DFT results

Crystal  Space group  Theory  Result
La6Pt13Zn4  Im-3m  DFT (r2SCAN)  unscreened free-carrier plasma energy ħω_p 2.62 eV; lowest plasmon energy 12.49 eV; solar absorptivity of the opaque material 45 %; visible light transmission (VLT) through a 10 nm film 29 %; average interband ε₂ between 800 and 2500 nm 40
ZrPt intermetallic  Cmcm  DFT (r2SCAN)  unscreened free-carrier plasma energy ħω_p 3.98 eV; smallest principal Drude plasma energy ħω_p 3.37 eV; lowest plasmon energy 13.78 eV; quasi-static Q_LSPR (−ε_1/ε_2) at 633 nm 0.09; solar absorptivity of the opaque material 43 %; visible light transmission (VLT) through a 10 nm film 28 %